Q: What does WC give for BaTiF6 in R-3m?
A: The calculated band gap is 4.5 eV.

Q: What does HSE give for SiTe in Fm-3m, #225?
A: The calculated band gap is 0.0 eV.
When SiTe (amorphous) is measured, the optical gap is 1.24 eV (mobility edge to mobility edge transition, pump-probe reflectivity).

Task: estimate the CAM-B3LYP result for BaTa2As2O11 in R-3m, #166 ((11-20) biaxial strain, ε = +2.4%).
Answer: calculated band gap 7.5 eV

Q: What does HISS+SOC give for Ca2AuMg in P4/mmm, #123?
A: The calculated band gap is 0.0 eV.

Task: estimate the AM05 result for CaO2 in Cmcm, #63 ((001) biaxial strain, ε = +1.5%).
Answer: calculated band gap 2.4 eV

Task: estimate the HSE03 result for Hf2CdC in R3m, #160.
Answer: calculated band gap 0.0 eV

Q: What does GGA-PBEsol give for ordered In0.6Al0.4As in I-4m2, #119?
A: The calculated band gap is 0.3 eV.

Task: estimate the r2SCAN+rVV10 result for Ca2Ta2O7 in P-1, #2 (lattice parameters set to Ca2V2O7 values).
Answer: calculated band gap 4.6 eV

Task: estimate the HSE result for YScCu in I4mm, #107 (lattice parameters set to YScAg values).
Answer: calculated band gap 0.0 eV

Task: estimate the TASK result for CaGaAlSe2S2 in P2_1, #4 (+1.6% (010) biaxial strain, out-of-plane dimension fixed).
Answer: calculated band gap 2.5 eV

Task: estimate the vdW-DF-cx result for Li5InO4 in C2/m, #12.
Answer: calculated band gap 1.8 eV

Q: What does HISS give for ordered SnS1.5Se0.5 in Ima2, #46 (-3% (001) biaxial strain, out-of-plane dimension fixed)?
A: The calculated band gap is 1.6 eV.